| Compound | Space group | System | Theory | Quadrupole coupling eQVzz/h of ⁶⁷Zn [MHz] | Net spin on the atom (in its Voronoi cell) [electrons] |
|---|---|---|---|---|---|
| InGaZnO4 | P2/m | Ag dopant on a Ga site, Ga and Zn ordered in rows, charge +1, spin 1/2, about Cs symmetry, nucleus: Zn with 4 O at 1.95 to 1.99 Å, 1.99 Å from the atom with the most spin, mean of 2 alike | PBEsol on HSE06 geometries | 7.60 | 0.023 |
| wurtzite ZnO | - | defect pair of a Cu dopant on a Zn site and the Zn vacancy, charge -2, spin 1/2, about Cs symmetry, nucleus: Zn with 4 O at 1.94 to 1.97 Å, 3.29 Å from the atom with the most spin | r²SCAN on HSE06 geometries | -1.53 | 0.000 |